DFT results

triclinic FeGeSi30 in P1, #1 by r2SCAN meta-GGA -> elastic tensor component C44 52.4 GPa, elastic tensor component C55 72.2 GPa, elastic tensor component C66 70.0 GPa, elastic tensor component C14 -4.8 GPa, elastic tensor component C15 -8.1 GPa, elastic tensor component C16 -10.3 GPa
orthorhombic Ho2Nb3Ge4 in Pnma, #62 by r2SCAN meta-GGA -> number of electrons in occupied 5d states per Ho atom 2.3, centroid of the occupied Ho 5d PDOS (E_F = 0) -2.47 eV, number of electrons in occupied 4d states per Nb atom 4.3, centroid of the occupied Nb 4d PDOS (E_F = 0) -2.03 eV, number of electrons in occupied 4s states per Ge atom 1.3, centroid of the occupied Ge 4s PDOS (E_F = 0) -9.00 eV
MoRh4Zn3 in P4/mmm by r2SCAN meta-GGA -> imaginary dielectric function ε_2 (interband only) at 0.5 eV 50, imaginary dielectric function ε_2 (interband only) at 0.75 eV 33, imaginary dielectric function ε_2 (interband only) at 1 eV 40, imaginary dielectric function ε_2 (interband only) at 1.25 eV 31, imaginary dielectric function ε_2 (interband only) at 1.5 eV 29, imaginary dielectric function ε_2 (interband only) at 2 eV 34
orthorhombic C4H6ClN3O5 in Pca2_1, #29 by r2SCAN+SOC -> spin splitting ΔE_VB 0.00 meV, conduction band spin-splitting energy 0.00 meV
tetragonal Ra2ZnN2 in I4/mmm, #139 by r2SCAN meta-GGA -> energy spacing of the two uppermost valence bands 0.06 eV
monoclinic KCoBr2F in P2_1/m, #11 by r2SCAN+U+rVV10 -> number of electrons in occupied 2p states per F atom 5.8, centre of gravity of the occupied F 2p states with respect to the top of the valence band -2.89 eV
tetragonal ScHfCo2 in P4/mmm, #123 by r2SCAN meta-GGA (remark: metallic, and in good metals electrons carry most of the heat) -> Pugh's ratio B/G 1.61, longitudinal speed of sound 5.10 km/s, sound velocity v_T (shear mode) 2.97 km/s, mean sound velocity v_m 3.30 km/s, T_D 392 K, minimum lattice thermal conductivity 0.98 W m⁻¹ K⁻¹
monoclinic FeInGaF6 in C2, #5 by r2SCAN+U -> average Bader volume per Fe atom 10.2 Å^3, average Bader volume per In atom 30.9 Å^3, average Bader volume per Ga atom 6.5 Å^3, average Bader volume per F atom 15.7 Å^3
CsK(H6TeO6)(SO4) in P21/c by r2SCAN meta-GGA -> elastic tensor component C46 -3.8 GPa
monoclinic Y2Ag3SnSe6 in C2/m, #12 by r2SCAN meta-GGA -> plasma frequency ω_p 1.84 eV, r.m.s. Fermi speed 4.01 ×10⁵ m/s, ρ·λ 61.4 ×10⁻¹⁶ Ω m², smallest principal plasma frequency 1.31 eV, ħω_p (max) 2.07 eV, resistivity–mean free path product along the best axis 48.9 ×10⁻¹⁶ Ω m²
Co4Si in I4/m by r2SCAN meta-GGA -> average Bader volume per Co atom 10.6 Å^3, average Bader volume per Si atom 11.9 Å^3
trigonal RbTlCr2O8 in P-3, #147 by r2SCAN meta-GGA -> DOS effective mass m_d* of the conduction band 4.1 mₑ, effective density of states in the conduction band at 300 K 2e+20 cm⁻³, energy separation between the two lowest conduction bands 0.70 eV, m_h* 4.2 mₑ, hole density-of-states effective mass 8.3 mₑ, valence band effective density of states N_v at 300 K 6e+20 cm⁻³